We ran GGA-PBEsol on Mn2Mo2Fe in P4/n, tetragonal (2/2 superlattice) and found that its atomic volume is 12.7 A^3/atom.